Simulation summary

compound	symmetry	case	method	remark	result
SnGeSi	Cm	-	optB88-vdW	-	density of states within about 0.4 eV of the Fermi level 0.121 states/eV per atom
NbO₄W	Pmn2₁, No. 31	biaxially strained by +3.6% in the (001) plane, cell otherwise fixed	PBE	-	density of states within about 0.4 eV of the Fermi level 0.488 states/eV per atom; energy relative to the unstrained cell 46.60 meV/atom; mean in-plane stress, positive in tension 16.84 GPa
C₂GeNb	P3m1, No. 156	-	PBEsol	-	density of states within about 0.4 eV of the Fermi level 0.226 states/eV per atom
CaIn₁₀Rh₂Zr	Pmmm, No. 47	uniaxially strained by -2.4% along [001]	WC	-	density of states within about 0.4 eV of the Fermi level 0.416 states/eV per atom
Li₈O₆V	R3̄, No. 148	biaxially strained by +2% in the (0001) plane, cell otherwise fixed	PBE	doubtful	density of states within about 0.4 eV of the Fermi level 0.235 states/eV per atom; spin polarisation near the Fermi level 99.31 %
ZrWTe4	Pc	-	PBE	-	density of states within about 0.4 eV of the Fermi level 0.615 states/eV per atom
SrPb3	Pm-3m	-	WC	-	density of states within about 0.4 eV of the Fermi level 0.476 states/eV per atom
MnRhSb₆	C2/m, No. 12	-	PBE	-	density of states within about 0.4 eV of the Fermi level 0.440 states/eV per atom; spin polarisation near the Fermi level -77.50 %; largest spin moment on one atom 2.121 μB